HfZn2O4 [Imma] | HISS | calculated direct band gap: 5.372 eV | reciprocal of the direction-averaged inverse hole effective mass: 1.326 m_0 | GH: 69.20 GPa | VRH Young's modulus: 182.8 GPa | Poisson's ratio (Voigt–Reuss–Hill average): 0.321 | polycrystalline P-wave velocity: 5.881 km/s
Pt2Cs4S2TeSe [Cm], at 8 GPa | HSE06 hybrid DFT | calculated direct band gap: 2.252 eV
BeZnSTe [R3m], +1.6% uniaxial strain along [0001], other dimensions held | HSE06 hybrid DFT | calculated direct band gap: 1.674 eV
BeCu2Cl4 [I-42m], at 16 GPa | HSE06 hybrid DFT | calculated direct band gap: 4.541 eV
Al3NPAs [Imm2] | r²SCANh | calculated direct band gap: 1.366 eV
ZnCdMg2Te4 [P-42m] | DSH | calculated direct band gap: 2.875 eV
GaBr2I [P-1], at 2 GPa | rVV10 | calculated direct band gap: 2.172 eV
CsKNa2Se2 [P4mm] | PBEsol+D3(BJ) | calculated direct band gap: 1.922 eV